rev-vdW-DF2 gives LaCu2Si2 in I4/mmm, No. 139 a calculated energy gap of 0.0 eV. As measured, it has a band gap of 0 eV (ThCr2Si2 type, a metal, no gap).
GW (G0W0@PBE) predicts that B3 BeSe (at 12 GPa) has a calculated energy gap of 3.4 eV. When BeSe (F-43m) at ambient pressure is measured, the band gap is 4.0 eV.
PBE0@PBE predicts that MgAl2O4 spinel in Fd-3m (-1.5% biaxial strain in the (001) plane) has a calculated energy gap of 7.9 eV.
PBE0@PBE gives ordered ZnS0.5Se0.5 in P-4m2, No. 115 (+4.5% biaxial strain in the (001) plane) a calculated energy gap of 3.2 eV.